First-principles data

Ag$_2$CaSe$_2$ in P-3m1, (11-20) slab, 4.3 Å thick by HSE06 hybrid DFT => ionization energy 5.38 eV
BeCd$_4$Te$_5$ in Imm2, (100) slab, 6.7 Å thick by r2SCAN meta-GGA => ionization energy 5.57 eV
CoI$_3$ in R-3, nanosheet, thickness of 3 layers by r2SCAN+rVV10 => ionization energy 5.73 eV
BiClF$_2$ in Cmcm, (001) slab, 7.2 Å thick by HSEsol => ionization energy 8.90 eV
TiSn4S8Se2 in C2/m, sheet, 1 layer by rev-vdW-DF2 => ionization energy 6.22 eV
InAl4N5 in I-4, (100) surface, 7.1 Å film by MGGAC => ionization energy 6.14 eV
CuRb$_2$Se$_4$Ta in Fddd, (010) slab, 6.9 Å thick by optB88-vdW => ionization energy 4.38 eV
AlF$_4$Na in Cmcm, (110) slab, 7.1 Å thick by vdW-DF-cx => ionization energy 8.07 eV
SrCa2Te3 in P-3m1, (10-10) surface, 11.8 Å film by GGA-PBEsol => ionization energy 3.67 eV
HHfN in F-43m, (110) slab, 8.7 Å thick by TASK => ionization energy 4.34 eV
CoPS in P21/c, (010) surface, 10.7 Å film by r2SCAN+rVV10 => ionization energy 5.18 eV
AgGaS$_4$Zn$_2$, (100)-oriented slab, ~11 Å thick ({110} of the parent tetragonal lattice), outermost S replaced by Te by GGA-PBEsol => ionization energy 5.31 eV